{"formula": "orthorhombic Cd3Mg2Te5", "sg": "Imm2", "case": "(100)-oriented surface, 6.9 Å film", "xc": "GGA-PBEsol", "surface energy per unit area [J m⁻²]": 0.3}